gas-phase reaction Hf(CH3)2Cp2 + SiH3OH → Hf(OSiH3)(CH3)2Cp + CpH, second reactant: a molecular model of a lone silanol, in its smallest model; surface modeled: silica by transition-state theory with Eckart tunneling on r2SCAN-D4//ωB97X-D3(BJ) (remark: not checked against measurements; part of the path wasn't followed, so the barrier may be higher) → log10 of the rate constant in cm³ molecule⁻¹ s⁻¹ (100 °C, high-pressure limit) -22.0, log10 of the rate constant in cm³ molecule⁻¹ s⁻¹ (200 °C, high-pressure limit) -20.6, log10 of the rate constant in cm³ molecule⁻¹ s⁻¹ (300 °C, high-pressure limit) -19.6, log10 of the rate constant in cm³ molecule⁻¹ s⁻¹ (400 °C, high-pressure limit) -18.9
vapor-phase oxidative addition (OA) step RhCl(PF3) + H2O → RhH(OH)Cl(PF3) by transition-state theory with Eckart tunneling on PW6B95-D3(BJ)//ωB97X-D3(BJ) (remark: the same calculation in ωB97M-V missed its lab check on rates; needs a change of spin, so may be far slower; may be far slower at low pressure) → log10 of the rate constant in cm³ molecule⁻¹ s⁻¹ (100 °C, singlet path, high-pressure limit) -17.9, log10 of the rate constant in cm³ molecule⁻¹ s⁻¹ (200 °C, singlet path, high-pressure limit) -17.1, log10 of the rate constant in cm³ molecule⁻¹ s⁻¹ (300 °C, singlet path, high-pressure limit) -16.4, log10 of the rate constant in cm³ molecule⁻¹ s⁻¹ (400 °C, singlet path, high-pressure limit) -15.9